DFT results

compound & space group & method & result \\
\hline
CrNi$_{3}$Sb$_{4}$ & P$\bar{3}$m1 & r2SCAN & n(Sb 5p) per atom summed over filled states 3.5; centroid of the occupied Sb 5p PDOS (E$_{F}$ = 0) -3.86 eV \\
Gd$_{2}$OsIrP$_{2}$O$_{2}$ & P$\bar{4}$m2 & r2SCAN & average partial charge on gadolinium by Bader partitioning 2.05 e; average partial charge on osmium by Bader partitioning -0.21 e; average partial charge on iridium by Bader partitioning -0.53 e; average partial charge on phosphorus by Bader partitioning -0.32 e; average partial charge on oxygen by Bader partitioning -1.36 e \\